Computed values

h-boron nitride in P63/mmc, B_N–B_N center, at the measured lattice, charge +1, spin 1/2, about Cs symmetry, nucleus: B with 3 N at 1.40 to 1.43 Å, 3.83 Å from the atom with the most spin | PBEsol on HSE06 geometries | isotropic ¹¹B hyperfine coupling constant -3.33 MHz | ¹¹B anisotropic hyperfine constant b (A∥ = a + 2b) 0.65 MHz | ¹¹B quadrupolar coupling constant C_Q 3.65 MHz | ∫(ρ↑ − ρ↓) dV over the atom's Voronoi cell 0.001 electrons